First-principles data

[transition-state theory on r²SCAN+rVV10] clean (111) surface of copper, tricarbonyl(trimethylenemethane)ruthenium adsorbed on a full inhibitor layer of pivalic acid (bound by tBuCOOH → C5H9O2* + ½ H2; 3.4 per nm²), less one molecule per cell,, cell footprint 1.48 nm², gas pressure set to 10 Pa (remark: not checked against measurements; the inhibitors move aside, over an unknown barrier; with estimated vibrations): log10 of the equilibrium fractional coverage by the intact molecule, ignoring reactions (250 °C) = -1.9
[transition-state theory on rev-vdW-DF2//r²SCAN+rVV10] bare W(110), Mo(CO)6 adsorbed on a full inhibitor layer of CF3COOH (bound by CF3COOH → C2OF3* + O* + ½ H2; 3.4 per nm²), 1.48 nm² cell, gas at 10 Pa (remark: not checked against measurements; with estimated vibrations): log10 of the equilibrium fractional coverage by the intact molecule, ignoring reactions (250 °C) = -15.6
[transition-state theory on ωB97M-V//r²SCAN+rVV10] amorphous SiO2 surface with an OH density of 4.1 nm⁻², tetrakis(dimethylamido)hafnium adsorbed on a full inhibitor layer of tris(dimethylamino)(methyl)silane (bound by SiMe(NMe2)3 + H* → SiC5H15N2* + C2H7N; 1.4 per nm²), cell footprint 1.45 nm², gas pressure set to 10 Pa (remark: not checked against measurements; one patch of a glass that a learned potential made; the slab has a lower form; with estimated vibrations): log10 of the equilibrium fractional coverage by the intact molecule, ignoring reactions (250 °C) = -6.0
[transition-state theory on optB88-vdW//r²SCAN+rVV10] a-Si3N4 surface bearing 4.3 NH2 groups and 4.3 NH groups per nm², tetraisopropoxohafnium adsorbed on a full inhibitor layer of acetylacetone (enol) (bound by Hacac + NH2* → C5H7O2* + NH3; 3.4 per nm²), cell footprint 1.16 nm², gas pressure set to 10 Pa (remark: not checked against measurements; crowded by its periodic images; one patch of a glass that a learned potential made; the slab has a lower form; with estimated vibrations): log10 of the equilibrium fractional coverage by the intact molecule, ignoring reactions (250 °C) = -3.3